dissociation of adsorbed H₂O into adsorbed OH and H on Rh(211) at an EtCp precoverage of 1.7 nm⁻², surface cell area 1.78 nm² by harmonic transition-state theory on optB88-vdW//rev-vdW-DF2 (remark: the same calculation in rev-vdW-DF2 missed its lab check on clean surfaces' barriers) -> log10 of the forward rate constant in s⁻¹ (200 °C) 6.3, log10 of the forward rate constant in s⁻¹ (300 °C) 7.4, log10 of the forward rate constant in s⁻¹ (400 °C) 8.1, log10 of the backward rate constant in s⁻¹ (300 °C, per site at unit coverages) 3.5
reaction Ru(cyclo[C(CHCH3)CHCHCHCH])(dmpd)* → Ru(dmpd)* + cyclo[C(CHCH3)CHCHCHCH]* on Ru(0001), dmpd: 2,4-dimethylpentadienyl by harmonic transition-state theory on rev-vdW-DF2 (remark: this method missed its lab check on barriers; an adsorbate's ring lies on the surface, and has nearly left its metal) -> log10 of the forward rate constant in s⁻¹ (200 °C) 5.7, log10 of the forward rate constant in s⁻¹ (300 °C) 7.1, log10 of the forward rate constant in s⁻¹ (400 °C) 8.0